First-principles data

| crystal | system | theory | remark | bond length Mo-O [Å] | shortest bond length Mo-Cl [Å] | longest bond length Mo-Cl [Å] | bond length Mo-Si (to the surface) [Å] | bond length Mo-Co (to the surface) [Å] | height above the adsorbate-free surface's top heavy atom [Å] |
|---|---|---|---|---|---|---|---|---|---|
| clean CoSi2(111) surface with Si–Co–Si trilayer termination | Mo atom (bonded to O and 4 Cl, and to Si and Co of the surface) of intact adsorbed MoOCl4, at a coverage of 0.91/nm² | r2SCAN+rVV10 | partly dissociated, with a bond stretched by over 18%; at best metastable, as a reacted form is lower | 1.90 | 2.30 | 2.84 | 2.61 | 2.82 | 1.9 |